First-principles data

* trigonal V2Cr2Al2O9 in P-3c1: HSE06 largest atomic magnetic moment 2.43 Bohr magnetons, μ0M 0.00 T, energy of the lowest non-ferromagnetic order relative to the ferromagnetic state -36 meV per magnetic atom
* Pd15Se2 in Pmmm: r2SCAN (remark: the magnetic order is undecided) largest atomic magnetic moment 0.44 Bohr magnetons, μ0M 0.14 T, abs((N_↑ − N_↓)/(N_↑ + N_↓)) at EF 47 %, energy of the lowest non-ferromagnetic order relative to the ferromagnetic state 0.0 meV per magnetic atom
* triclinic Mn17O32As6 in P-1: r2SCAN+U largest atomic magnetic moment 4.30 Bohr magnetons, μ0M 0.00 T, energy of the lowest non-ferromagnetic order relative to the ferromagnetic state -43 meV per magnetic atom
* tetragonal UCoSrBaO6 in P42/n: r2SCAN+U (remark: the magnetic order is undecided) largest atomic magnetic moment 2.61 Bohr magnetons, μ0M 0.00 T, energy of the lowest non-ferromagnetic order relative to the ferromagnetic state 0.0 meV per magnetic atom
* Ti5Hg4 in I4/mmm: r2SCAN (remark: the magnetic order is undecided) largest atomic magnetic moment 0.96 Bohr magnetons, μ0M 0.00 T, abs((N_↑ − N_↓)/(N_↑ + N_↓)) at EF 0.00 %, energy of the lowest non-ferromagnetic order relative to the ferromagnetic state 0.0 meV per magnetic atom
* tetragonal W8Ca7TlO32 in P-4: r2SCAN+U+rVV10 largest atomic magnetic moment 0.26 Bohr magnetons, μ0M 0.00 T, energy of the lowest non-ferromagnetic order relative to the ferromagnetic state -8 meV per magnetic atom
* triclinic TcHg3Mg8Te12 in P1: r2SCAN+rVV10 largest atomic magnetic moment 3.49 Bohr magnetons, μ0M 0.00 T, energy of the lowest non-ferromagnetic order relative to the ferromagnetic state -3 meV per magnetic atom
* cubic Ce3CBi in Pm-3m: r2SCAN+rVV10 (remark: the magnetic order is undecided) largest atomic magnetic moment 0.78 Bohr magnetons, μ0M 0.27 T, abs((N_↑ − N_↓)/(N_↑ + N_↓)) at EF 49 %, energy of the lowest non-ferromagnetic order relative to the ferromagnetic state 2.7 meV per magnetic atom
* triclinic Ca3V12O32B in P1: HSE06 (remark: the magnetic order is undecided) largest atomic magnetic moment 1.46 Bohr magnetons, μ0M 0.09 T, energy of the lowest non-ferromagnetic order relative to the ferromagnetic state 0.3 meV per magnetic atom
* tetragonal W2AlO6 in P42/mnm: r2SCAN largest atomic magnetic moment 0.16 Bohr magnetons, μ0M 0.00 T, energy of the lowest non-ferromagnetic order relative to the ferromagnetic state -17 meV per magnetic atom
* monoclinic Mn2Si2O8Te in Cm: r2SCAN+U largest atomic magnetic moment 4.08 Bohr magnetons, μ0M 0.00 T, energy of the lowest non-ferromagnetic order relative to the ferromagnetic state -51 meV per magnetic atom
* cubic Co2Lu2O7 in Fd-3m: r2SCAN largest atomic magnetic moment 0.93 Bohr magnetons, μ0M 0.00 T, energy of the lowest non-ferromagnetic order relative to the ferromagnetic state -7 meV per magnetic atom